wurtzite gallium(III) nitride, Mn_Ga, charge +1, spin 3/2, about Cs symmetry, nucleus: Ga with 4 N at 1.93 to 1.95 Å, 3.23 Å from the atom with the most spin, mean of 2 alike by HSE06 => nuclear quadrupole coupling constant (NQCC) of gallium-69 7.25 MHz, asymmetry parameter η 0.68, integrated spin magnetization in the atom's Voronoi volume 0.013 electrons, l = 0 projected spin population in the atom's PAW sphere 0.004 electrons, integrated p spin density inside the atomic PAW sphere 0.007 electrons, d contribution to the site's PAW-sphere spin magnetisation 0.003 electrons